Calculated properties

freestanding HfO2 membrane with (111) faces and 2 cation layers, derived from the monoclinic P21/c polymorph, before adsorption | r²SCAN on r²SCAN+rVV10 geometries (remark: not checked against measurements) | surface energy (mean of both faces) 1.5 J m-2 | relative energy with the bulk monoclinic (P21/c) phase set to zero 1104.1 meV per cation | magnitude of the vacuum-level step across the film 0.00 eV
isolated slab with 6 metal-atom layers built from bulk P42/nmc ZrO2 in the (001) orientation, indexed with a = 3.6 Å, b = 3.6 Å, c = 5.2 Å, coverage of 4 H2O per 26 Å² on each surface | LDA on r²SCAN+rVV10 geometries (remark: the same calculation in r2SCAN+rVV10 missed its lab check; it may have no barrier to the lower form; only metastable) | surface energy (mean of both faces, relative to the crystal and free H2O at 0 K) -1.8 J m-2 | integral adsorption energy per H2O, starting from the uncovered film (negative for exothermic uptake) -1.383 eV
freestanding Hf0.5Zr0.5O2 membrane with (100) faces and 6 cation layers, derived from the monoclinic P21/c polymorph, strained +1.5% along both in-plane axes, Hf and Zr on alternating atomic planes, nothing adsorbed | one-shot HSE06 on r²SCAN+rVV10 orbitals and geometries (remark: not checked against measurements) | surface energy (mean of both faces, relative to the equally strained crystal) 1.7 J m-2 | total energy minus that of the strain-free bulk P21/c structure 509.1 meV per cation | parent-crystal energy at the film's strain, referenced to the bulk monoclinic P21/c phase at zero strain 20.0 meV per cation
a free-standing (001) film of 6 cation layers cut from anatase (I41/amd) TiO2, 2×2 cell, with 3 × (O replaced by NH) on each face per 57 Å² cell | PBEsol on r²SCAN+rVV10 geometries (remark: not checked against measurements) | surface energy (mean of both faces, relative to the crystal and free NH3 and H2O at 0 K) 1.7 J m-2 | total-energy change per substitution of NH for O on the bare film, with uptake of NH3 and release of H2O (negative when energetically favoured) 0.751 eV